{"compound": "double perovskite strontium aluminum tantalate", "system": "palladium incorporated on the aluminum sublattice (Pd_Al), 1 in 4", "method": "r²SCAN", "a [Å]": 7.855, "average distance from the impurity site to the 6 nearest atoms [Å]": 2.028, "per-atom volume change ΔV/V0 [%]": 2.373}
{"compound": "Pd5LaCaAs2", "space_group": "P4/mmm", "method": "r²SCAN", "a [Å]": 4.337, "unit-cell parameter c [Å]": 8.842}